Simulation summary

Sn₂Sr₃O₇ (I4/mmm, #139) was studied in PBEsol, where its hole mass (harmonic mean over directions) equals 1.276 m_e.